DFT results

Ca12Hf5GeO24 [P2/m, monoclinic]
functional: r2SCAN
bulk modulus B: 137 GPa

Ni2TiTe2 [Pnma, orthorhombic]
functional: r2SCAN
bulk modulus B: 32 GPa

Na3Fe2Co10As36 [P-3, trigonal]
functional: r2SCAN
bulk modulus B: 121 GPa

Cu11Mg2BeInSn5Te20 [I-4, tetragonal]
functional: r2SCAN
bulk modulus B: 50 GPa